Calculated properties

gas-phase dissociative ionization e⁻ + Co(CO)2(NO)(NCMe) → Co(CO)(NO)(NCMe)⁺ + CO + 2 e⁻, NCMe: acetonitrile | r2SCAN-D4//ωB97X-D3(BJ) (remark: not checked against measurements) | thermochemical threshold energy at 0 K 8.41 eV